Simulation summary

We ran RPBE at r2SCAN's lattice on Be_C in 4H-SiC (4H polytype, charge -1, C1 but nearly C3v symmetry) and found that its mean distance from Be to 4 Si neighbours (for the defect's Be) is 1.990 Å.